DFT results

C15 TiCo<sub>2</sub> (#227), applied [001]–[110] shear of +1.8% by GGA-PBEsol → lowest zone-center optical phonon frequency (negative if imaginary) -36.03 cm^-1
Cr1 Na2 S4 Ti1 (#10), keeping the Na<sub>2</sub>TiCrSe<sub>4</sub> lattice by GGA-PBEsol → lowest zone-center optical phonon frequency (negative if imaginary) 84.99 cm^-1
Au7 Pt1 (#225) by PET-OMAD-S (machine-learned potential) → lowest zone-center optical phonon frequency (negative if imaginary) 64.04 cm^-1
Si1 Ta1 (#62), +1% axial strain in the [001] direction by r²SCAN → lowest zone-center optical phonon frequency (negative if imaginary) 96.82 cm^-1